We ran rev-vdW-DF2 on the surface reaction CHICO_ads → CICO_ads + H_ads on single-crystal Ru(0001) (remark: not checked against measurements) and found that its ΔE of reaction with adsorbates at infinite separation is 3.47 eV.
When the surface reaction NH3_ads → NH2_ads + H_ads on single-crystal Mo(110) is calculated with r2SCAN+rVV10//rev-vdW-DF2 (remark: not checked against measurements), the ΔE of reaction with adsorbates at infinite separation is -0.90 eV.